Relaxed structures from a DFT study of an ordered alloy with Ca on 1 of 16 Mo sites in Mo (Im-3m); neutral Mo15Ca cell of symmetry Pm-3m, in tension along [100]

They can include metastable forms, forms that only their symmetry keeps from distorting, and reference structures, such as a clean host or a free molecule. Many lattices were held, and may come from another functional.

The crystal with its guest (Mo15Ca), relaxed in r2SCAN with the lattice free:
{"group": "Pm-3m", "cell": {"a": 6.348}, "sites": [["Ca", "1a", 0, 0, 0], ["Mo", "1b", 0.5, 0.5, 0.5], ["Mo", "3c", 0, 0.5, 0.5], ["Mo", "3d", 0, 0, 0.5], ["Mo", "8g", 0.255, 0.255, 0.255]]}

The crystal with its guest (Mo15Ca), relaxed in r2SCAN with its tensile strain held at 1% and its other strains free:
{"group": "P4/mmm", "cell": {"a": 6.333, "c": 6.412}, "sites": [["Ca", "1a", 0, 0, 0], ["Mo", "1b", 0, 0, 0.5], ["Mo", "1c", 0.5, 0.5, 0], ["Mo", "1d", 0.5, 0.5, 0.5], ["Mo", "2e", 0, 0.5, 0.5], ["Mo", "2f", 0, 0.5, 0], ["Mo", "8r", 0.2549, 0.2549, 0.2554]]}

The crystal with its guest (Mo15Ca), relaxed in r2SCAN with its tensile strain held at 2.5% and its other strains free:
{"group": "P4/mmm", "cell": {"a": 6.308, "c": 6.507}, "sites": [["Ca", "1a", 0, 0, 0], ["Mo", "1b", 0, 0, 0.5], ["Mo", "1c", 0.5, 0.5, 0], ["Mo", "1d", 0.5, 0.5, 0.5], ["Mo", "2e", 0, 0.5, 0.5], ["Mo", "2f", 0, 0.5, 0], ["Mo", "8r", 0.2549, 0.2549, 0.256]]}

The crystal with its guest (Mo15Ca), relaxed in r2SCAN with its tensile strain held at 5% and its other strains free:
{"group": "P4/mmm", "cell": {"a": 6.272, "c": 6.666}, "sites": [["Ca", "1a", 0, 0, 0], ["Mo", "1b", 0, 0, 0.5], ["Mo", "1c", 0.5, 0.5, 0], ["Mo", "1d", 0.5, 0.5, 0.5], ["Mo", "2e", 0, 0.5, 0.5], ["Mo", "2f", 0, 0.5, 0], ["Mo", "8r", 0.2547, 0.2547, 0.2572]]}

The crystal with its guest (Mo15Ca), relaxed in r2SCAN with its tensile strain held at 7.5% and its other strains free:
{"group": "P4/mmm", "cell": {"a": 6.232, "c": 6.825}, "sites": [["Ca", "1a", 0, 0, 0], ["Mo", "1b", 0, 0, 0.5], ["Mo", "1c", 0.5, 0.5, 0], ["Mo", "1d", 0.5, 0.5, 0.5], ["Mo", "2e", 0, 0.5, 0.5], ["Mo", "2f", 0, 0.5, 0], ["Mo", "8r", 0.2545, 0.2545, 0.2586]]}

The crystal with its guest (Mo15Ca), relaxed in r2SCAN with its tensile strain held at 10% and its other strains free:
{"group": "P4/mmm", "cell": {"a": 6.19, "c": 6.983}, "sites": [["Ca", "1a", 0, 0, 0], ["Mo", "1b", 0, 0, 0.5], ["Mo", "1c", 0.5, 0.5, 0], ["Mo", "1d", 0.5, 0.5, 0.5], ["Mo", "2e", 0, 0.5, 0.5], ["Mo", "2f", 0, 0.5, 0], ["Mo", "8r", 0.2542, 0.2542, 0.2603]]}

The crystal with its guest (Mo15Ca), relaxed in r2SCAN with its tensile strain held at 15% and its other strains free:
{"group": "P4/mmm", "cell": {"a": 6.093, "c": 7.301}, "sites": [["Ca", "1a", 0, 0, 0], ["Mo", "1b", 0, 0, 0.5], ["Mo", "1c", 0.5, 0.5, 0], ["Mo", "1d", 0.5, 0.5, 0.5], ["Mo", "2e", 0, 0.5, 0.5], ["Mo", "2f", 0, 0.5, 0], ["Mo", "8r", 0.2535, 0.2535, 0.2674]]}

The crystal with its guest (Mo15Ca), relaxed in r2SCAN with its tensile strain held at 12.5% and its other strains free:
{"group": "P4/mmm", "cell": {"a": 6.145, "c": 7.142}, "sites": [["Ca", "1a", 0, 0, 0], ["Mo", "1b", 0, 0, 0.5], ["Mo", "1c", 0.5, 0.5, 0], ["Mo", "1d", 0.5, 0.5, 0.5], ["Mo", "2e", 0, 0.5, 0.5], ["Mo", "2f", 0, 0.5, 0], ["Mo", "8r", 0.2538, 0.2538, 0.2633]]}

The crystal with its guest (Mo15Ca), relaxed in PBEsol with the lattice free:
{"group": "Pm-3m", "cell": {"a": 6.302}, "sites": [["Ca", "1a", 0, 0, 0], ["Mo", "1b", 0.5, 0.5, 0.5], ["Mo", "3c", 0, 0.5, 0.5], ["Mo", "3d", 0, 0, 0.5], ["Mo", "8g", 0.2546, 0.2546, 0.2546]]}

The crystal with its guest (Mo15Ca), relaxed in PBEsol with its tensile strain held at 1% and its other strains free:
{"group": "P4/mmm", "cell": {"a": 6.286, "c": 6.365}, "sites": [["Ca", "1a", 0, 0, 0], ["Mo", "1b", 0, 0, 0.5], ["Mo", "1c", 0.5, 0.5, 0], ["Mo", "1d", 0.5, 0.5, 0.5], ["Mo", "2e", 0, 0.5, 0.5], ["Mo", "2f", 0, 0.5, 0], ["Mo", "8r", 0.2545, 0.2545, 0.2549]]}

The crystal with its guest (Mo15Ca), relaxed in PBEsol with its tensile strain held at 2.5% and its other strains free:
{"group": "P4/mmm", "cell": {"a": 6.262, "c": 6.46}, "sites": [["Ca", "1a", 0, 0, 0], ["Mo", "1b", 0, 0, 0.5], ["Mo", "1c", 0.5, 0.5, 0], ["Mo", "1d", 0.5, 0.5, 0.5], ["Mo", "2e", 0, 0.5, 0.5], ["Mo", "2f", 0, 0.5, 0], ["Mo", "8r", 0.2545, 0.2545, 0.2555]]}

The crystal with its guest (Mo15Ca), relaxed in PBEsol with its tensile strain held at 5% and its other strains free:
{"group": "P4/mmm", "cell": {"a": 6.223, "c": 6.617}, "sites": [["Ca", "1a", 0, 0, 0], ["Mo", "1b", 0, 0, 0.5], ["Mo", "1c", 0.5, 0.5, 0], ["Mo", "1d", 0.5, 0.5, 0.5], ["Mo", "2e", 0, 0.5, 0.5], ["Mo", "2f", 0, 0.5, 0], ["Mo", "8r", 0.2544, 0.2544, 0.2567]]}

The crystal with its guest (Mo15Ca), relaxed in PBEsol with its tensile strain held at 7.5% and its other strains free:
{"group": "P4/mmm", "cell": {"a": 6.185, "c": 6.775}, "sites": [["Ca", "1a", 0, 0, 0], ["Mo", "1b", 0, 0, 0.5], ["Mo", "1c", 0.5, 0.5, 0], ["Mo", "1d", 0.5, 0.5, 0.5], ["Mo", "2e", 0, 0.5, 0.5], ["Mo", "2f", 0, 0.5, 0], ["Mo", "8r", 0.2542, 0.2542, 0.258]]}

The crystal with its guest (Mo15Ca), relaxed in PBEsol with its tensile strain held at 10% and its other strains free:
{"group": "P4/mmm", "cell": {"a": 6.142, "c": 6.933}, "sites": [["Ca", "1a", 0, 0, 0], ["Mo", "1b", 0, 0, 0.5], ["Mo", "1c", 0.5, 0.5, 0], ["Mo", "1d", 0.5, 0.5, 0.5], ["Mo", "2e", 0, 0.5, 0.5], ["Mo", "2f", 0, 0.5, 0], ["Mo", "8r", 0.254, 0.254, 0.2596]]}

The crystal with its guest (Mo15Ca), relaxed in PBEsol with its tensile strain held at 15% and its other strains free:
{"group": "P4/mmm", "cell": {"a": 6.041, "c": 7.248}, "sites": [["Ca", "1a", 0, 0, 0], ["Mo", "1b", 0, 0, 0.5], ["Mo", "1c", 0.5, 0.5, 0], ["Mo", "1d", 0.5, 0.5, 0.5], ["Mo", "2e", 0, 0.5, 0.5], ["Mo", "2f", 0, 0.5, 0], ["Mo", "8r", 0.2534, 0.2534, 0.2672]]}

The crystal with its guest (Mo15Ca), relaxed in PBEsol with its tensile strain held at 13.75% and its other strains free:
{"group": "P4/mmm", "cell": {"a": 6.068, "c": 7.169}, "sites": [["Ca", "1a", 0, 0, 0], ["Mo", "1b", 0, 0, 0.5], ["Mo", "1c", 0.5, 0.5, 0], ["Mo", "1d", 0.5, 0.5, 0.5], ["Mo", "2e", 0, 0.5, 0.5], ["Mo", "2f", 0, 0.5, 0], ["Mo", "8r", 0.2534, 0.2534, 0.2654]]}

The crystal with its guest (Mo15Ca), relaxed in PBEsol with its tensile strain held at 12.5% and its other strains free:
{"group": "P4/mmm", "cell": {"a": 6.094, "c": 7.09}, "sites": [["Ca", "1a", 0, 0, 0], ["Mo", "1b", 0, 0, 0.5], ["Mo", "1c", 0.5, 0.5, 0], ["Mo", "1d", 0.5, 0.5, 0.5], ["Mo", "2e", 0, 0.5, 0.5], ["Mo", "2f", 0, 0.5, 0], ["Mo", "8r", 0.2536, 0.2536, 0.2632]]}

The crystal with its guest (Mo15Ca), relaxed in RPBE with the lattice free:
{"group": "Pm-3m", "cell": {"a": 6.402}, "sites": [["Ca", "1a", 0, 0, 0], ["Mo", "1b", 0.5, 0.5, 0.5], ["Mo", "3c", 0, 0.5, 0.5], ["Mo", "3d", 0, 0, 0.5], ["Mo", "8g", 0.2552, 0.2552, 0.2552]]}

The crystal with its guest (Mo15Ca), relaxed in RPBE with its tensile strain held at 1% and its other strains free:
{"group": "P4/mmm", "cell": {"a": 6.386, "c": 6.466}, "sites": [["Ca", "1a", 0, 0, 0], ["Mo", "1b", 0, 0, 0.5], ["Mo", "1c", 0.5, 0.5, 0], ["Mo", "1d", 0.5, 0.5, 0.5], ["Mo", "2e", 0, 0.5, 0.5], ["Mo", "2f", 0, 0.5, 0], ["Mo", "8r", 0.2552, 0.2552, 0.2556]]}

The crystal with its guest (Mo15Ca), relaxed in RPBE with its tensile strain held at 2.5% and its other strains free:
{"group": "P4/mmm", "cell": {"a": 6.362, "c": 6.562}, "sites": [["Ca", "1a", 0, 0, 0], ["Mo", "1b", 0, 0, 0.5], ["Mo", "1c", 0.5, 0.5, 0], ["Mo", "1d", 0.5, 0.5, 0.5], ["Mo", "2e", 0, 0.5, 0.5], ["Mo", "2f", 0, 0.5, 0], ["Mo", "8r", 0.2551, 0.2551, 0.2563]]}

The crystal with its guest (Mo15Ca), relaxed in RPBE with its tensile strain held at 5% and its other strains free:
{"group": "P4/mmm", "cell": {"a": 6.322, "c": 6.722}, "sites": [["Ca", "1a", 0, 0, 0], ["Mo", "1b", 0, 0, 0.5], ["Mo", "1c", 0.5, 0.5, 0], ["Mo", "1d", 0.5, 0.5, 0.5], ["Mo", "2e", 0, 0.5, 0.5], ["Mo", "2f", 0, 0.5, 0], ["Mo", "8r", 0.2549, 0.2549, 0.2576]]}

The crystal with its guest (Mo15Ca), relaxed in RPBE with its tensile strain held at 7.5% and its other strains free:
{"group": "P4/mmm", "cell": {"a": 6.283, "c": 6.882}, "sites": [["Ca", "1a", 0, 0, 0], ["Mo", "1b", 0, 0, 0.5], ["Mo", "1c", 0.5, 0.5, 0], ["Mo", "1d", 0.5, 0.5, 0.5], ["Mo", "2e", 0, 0.5, 0.5], ["Mo", "2f", 0, 0.5, 0], ["Mo", "8r", 0.2548, 0.2548, 0.259]]}

The crystal with its guest (Mo15Ca), relaxed in RPBE with its tensile strain held at 10% and its other strains free:
{"group": "P4/mmm", "cell": {"a": 6.241, "c": 7.042}, "sites": [["Ca", "1a", 0, 0, 0], ["Mo", "1b", 0, 0, 0.5], ["Mo", "1c", 0.5, 0.5, 0], ["Mo", "1d", 0.5, 0.5, 0.5], ["Mo", "2e", 0, 0.5, 0.5], ["Mo", "2f", 0, 0.5, 0], ["Mo", "8r", 0.2544, 0.2544, 0.2608]]}

The crystal with its guest (Mo15Ca), relaxed in RPBE with its tensile strain held at 15% and its other strains free:
{"group": "P4/mmm", "cell": {"a": 6.139, "c": 7.362}, "sites": [["Ca", "1a", 0, 0, 0], ["Mo", "1b", 0, 0, 0.5], ["Mo", "1c", 0.5, 0.5, 0], ["Mo", "1d", 0.5, 0.5, 0.5], ["Mo", "2e", 0, 0.5, 0.5], ["Mo", "2f", 0, 0.5, 0], ["Mo", "8r", 0.2536, 0.2536, 0.2687]]}

The crystal with its guest (Mo15Ca), relaxed in RPBE with its tensile strain held at 13.75% and its other strains free:
{"group": "P4/mmm", "cell": {"a": 6.166, "c": 7.282}, "sites": [["Ca", "1a", 0, 0, 0], ["Mo", "1b", 0, 0, 0.5], ["Mo", "1c", 0.5, 0.5, 0], ["Mo", "1d", 0.5, 0.5, 0.5], ["Mo", "2e", 0, 0.5, 0.5], ["Mo", "2f", 0, 0.5, 0], ["Mo", "8r", 0.2537, 0.2537, 0.2668]]}

The crystal with its guest (Mo15Ca), relaxed in RPBE with its tensile strain held at 12.5% and its other strains free:
{"group": "P4/mmm", "cell": {"a": 6.192, "c": 7.202}, "sites": [["Ca", "1a", 0, 0, 0], ["Mo", "1b", 0, 0, 0.5], ["Mo", "1c", 0.5, 0.5, 0], ["Mo", "1d", 0.5, 0.5, 0.5], ["Mo", "2e", 0, 0.5, 0.5], ["Mo", "2f", 0, 0.5, 0], ["Mo", "8r", 0.254, 0.254, 0.2645]]}
